Calculated properties

Ga-adatom-stabilized clean GaN(0001)-(2×2) surface, reaction N2H4(g) → N2H3* + H* (dissociative adsorption; N2H3 goes to the Ga rest atom and H to the Ga adatom) at an adatom and the nearest rest atom (bare Ga and bare Ga), 1.05 nm² cell | transition-state theory on RPBE//r²SCAN+rVV10 (remark: r2SCAN+rVV10 missed its lab check on barriers) | log10 of the rate of crossing the barrier in s⁻¹ (from the gas at 1 Torr, per free site, 1100 °C): 1.7 | log10 of the rate constant of crossing the barrier in s⁻¹ (from the adsorbed state, 700 °C): 8.7 | log10 of the rate constant of crossing the barrier in s⁻¹ (from the adsorbed state, 900 °C): 9.5 | log10 of the rate constant of crossing the barrier in s⁻¹ (from the adsorbed state, 1100 °C): 10.1